DFT results

* WO3F(OH)²⁻ (aq), distorted trigonal bipyramidal, singlet: ωB97M-V/SMD//B3LYP-D4 with no outer waters Wiberg bond order from W to F 0.35, lowest Wiberg bond order from W to oxo 1.40, highest Wiberg bond order from W to oxo 1.43, Wiberg bond order from W to hydroxide 0.63